First-principles data

Crystal & Space group & System & Method & Longest distance from Ge to its first shell of neighbours [Å] & Mean transverse strain [%] \\
\hline
monoclinic GeSiN2O & Cc & uniaxial strain ∥ [010]: +2% & PBEsol & 1.840 & -0.295 \\